wz-GaN with Sc on 16.7% of all cation sites, ordered into alternate cation layers along c (Ga40Sc8N48 supercell, zero stress) was studied in r2SCAN+rVV10, where its ECN of Ga equals 4.0, its average first-shell bond length of Ga equals 1.953 Å, its ECN of Sc equals 4.0, its average first-shell bond length of Sc equals 2.061 Å, its ECN of N equals 3.9 and its average first-shell bond length of N equals 1.967 Å.
The reaction Hf(NMe2)4 → Hf(NMe2)3* + NMe2* (Hf(NMe2)4 = tetrakis(dimethylamido)hafnium) at a full inhibitor layer of ethanol (bound by EtOH → C2H5O* + ½ H2; 5.7 per nm²) on pristine Ru(0001) (cell footprint 1.57 nm², gas pressure set to 10 Pa) was studied in transition-state theory on r2SCAN+rVV10 (remark: not checked against measurements; from a constrained structure, not a true saddle; the inhibitors move aside, over an unknown barrier; with estimated vibrations), where its log10(A / s⁻¹) for the reaction from the adsorbed state at 250 °C equals 8.6 and its base-10 logarithm of the unimolecular rate constant from the adsorbed state in s⁻¹ at 250 °C equals -15.4.
W_Ga in β-Ga2O3 (charge +2, spin 1/2, on the Ga site with 6 O at a mean 2.00 Å, about Cs symmetry, nucleus: Ga with 4 O at 1.82 to 1.89 Å, 3.38 Å from the atom with the most spin, mean of 2 alike) was studied in HSE06 (remark: the isotropic part lacks core polarization), where its gallium-69 contact hyperfine constant equals 77.4 MHz and its dipolar hyperfine coupling T(⁶⁹Ga) (A∥ = A_iso + 2T) equals 3.52 MHz.
the displacement of 3 H2O from aqueous [Al(H2O)6]³⁺ by one C4H5NO4²⁻ ion to form [Al(C4H5NO4)(H2O)3]⁺ (ligand, in any protonation state: L-aspartate) was studied in r2SCAN-D4/SMD//B3LYP-D4 with no outer waters (remark: the same calculation in ωB97M-V/SMD missed its lab check; the method's mean absolute error on like measurements is 8.8 log units), where its lg K for complex formation at 25 °C equals 30.7.
F⁻-induced Ge–Si bond scission in the SiGe model cluster GeH(GeH3)2-SiH3 in water (3 additional explicit water molecules, 1 M etchant, direct pathway without adduct formation) was studied in ωB97M-V/SMD//B3LYP-D4 (remark: this method missed its lab check; no saddle was found, so a constrained structure stands in for it), where its Gibbs free energy of the first transition state (Ge-F bond formation and Ge-Si bond cleavage) relative to the separated reactants at 25 °C equals 169.7 kJ mol⁻¹ and its G_rel(TS2) at 25 °C (Ge–O bond making, isolated reactants = 0) equals 171.7 kJ mol⁻¹.
Within LAK on r2SCAN geometries, an In atom (bonded to 4 O; to 5 O without the defect; 3.09 Å from the defect) at an O vacancy holding one H (charge -1; as H on metal; the missing O was bonded to 1 In, 1 Ga and 2 Zn; nearest metals Ga at 1.7 Å, Zn at 2.0 Å, Zn at 2.4 Å, In at 3.1 Å and Ga at 3.2 Å) in amorphous InGaZnO4 (remark: such values missed their lab check, which had only other elements; a learned potential made the glass; it may ionize in a larger cell; metals trap two of the electrons, and in HSE06 such forms are almost never as stable as charge +1) is found to have a ¹¹⁵In C_Q of -198 MHz.
Within r2SCAN-D4/SMD//B3LYP-D4, NH4⁺-assisted Si–O cleavage by aqueous HF2⁻ in the SiF3-OSi(OH)3 model of SiO2 (extra explicit H2O: 3, etchant: 1 mol/L, preassociated, mechanism: associative) (remark: this method missed its lab check; in ωB97M-V/SMD it lies below a neighboring minimum, so is no barrier from that side) is found to have a Gibbs free energy of TS3 (H transfer) relative to the separated reactants at 25 °C of -39.2 kJ mol⁻¹.
Within rev-vdW-DF2, a 6-atom W cluster on bare monoclinic HfO2(-111) (unreacted with the surface) (remark: the same calculation in r2SCAN+rVV10 missed its lab check; the program warned about an electronic state) is found to have an energy of the heaped or upright form less the flat-lying form of -1.38 eV.